| Crystal | Space group | Method | r2SCAN electronic dielectric constant ε∞ |
|---|---|---|---|
| Rb4LiSn8TeBr3Cl16 | P1, no. 1 | r²SCAN, on the structure from HSEsol | 3.94 |
| PbMo4Re2Se8 (lead molybdenum rhenium selenide) | P-1, no. 2 | r²SCAN, on the structure from r²SCAN+rVV10 | 15.51 |
| LaN (lanthanum nitride) | F-43m, no. 216 | r²SCAN, on the structure from HSE06 | 7.39 |
| CdSb2 (cadmium antimonide) | P41212, no. 92 | r²SCAN, on the structure from r²SCANh | 12.13 |
| CdAlSiAs3 | P21, no. 4 | r²SCAN, on the structure from HSEsol | 9.88 |
| Li2CaSn2Te4 (lithium calcium tin telluride) | R3m, no. 160 | r²SCAN, on the structure from r²SCANh | 12.16 |
| Cd2Sn2GeTe3SeS | P3m1, no. 156 | r²SCAN, on the structure from r²SCANh | 15.34 |
| LiCaBr3Cl2 | Pnma, no. 62 | r²SCAN, on the structure from r²SCAN | 4.47 |